{"compound": "tetragonal TiAg", "space_group": "P4/nmm, No. 129", "method": "DFT-r2SCAN", "DOS within ~0.2 eV of EF [states/eV per atom]": 0.400}
{"compound": "orthorhombic Pt2InAs", "space_group": "Pmn21, No. 31", "method": "revPBE", "DOS within ~0.2 eV of EF [states/eV per atom]": 0.291}
{"compound": "TaWMoP3", "space_group": "Amm2", "system": "(010) surface, 6.5 Å film", "method": "DFT-PBEsol", "DOS within ~0.2 eV of EF [states/eV per atom]": 0.739}
{"compound": "(001) orthorhombic Hf2ZrC3 surface", "space_group": "Immm, No. 71", "system": "14.6 Å thick layer", "method": "DFT-r2SCAN", "DOS within ~0.2 eV of EF [states/eV per atom]": 0.260}
{"compound": "indium phosphide (InP)", "system": "(110)-oriented film, ~10 Å thick", "method": "DFT-PBE", "DOS within ~0.2 eV of EF [states/eV per atom]": 0.515}
{"compound": "(100) orthorhombic TiNbSi2 surface", "space_group": "Immm, No. 71", "system": "5.4 Å thick layer", "method": "DFT-PBEsol", "DOS within ~0.2 eV of EF [states/eV per atom]": 0.903}
{"compound": "tetragonal W4BO", "space_group": "I-4m2, No. 119", "method": "RPBE", "DOS within ~0.2 eV of EF [states/eV per atom]": 0.454}
{"compound": "monoclinic TaSnSe2S2", "space_group": "Pm, No. 6", "system": "2D sheet, thickness 1 layer", "method": "PBE+D3(BJ)", "DOS within ~0.2 eV of EF [states/eV per atom]": 0.374}
{"compound": "TaAl12", "system": "(001) film, about 8 Å thick, with Ti for the outermost Al", "method": "DFT-PBE", "remark": "doubtful", "DOS within ~0.2 eV of EF [states/eV per atom]": 0.998}
{"compound": "(110) body-centered cubic lithium surface", "system": "9.7 Å thick layer", "method": "PBE+D3(BJ)", "DOS within ~0.2 eV of EF [states/eV per atom]": 0.482}
{"compound": "scandium nitride (ScN)", "system": "(110)-oriented film, thickness ~10 Å, Ti replacing the outermost Sc atoms", "method": "revPBE", "DOS within ~0.2 eV of EF [states/eV per atom]": 0.392, "spin polarization P close to the Fermi level [%]": 48.07, "maximum site-projected spin moment [Bohr magnetons]": 0.526}
{"compound": "trigonal zirconium ditelluride (ZrTe2)", "space_group": "P-3m1, No. 164", "system": "2D sheet, 2 layers thick", "method": "PBE+D3(BJ)", "DOS within ~0.2 eV of EF [states/eV per atom]": 0.323}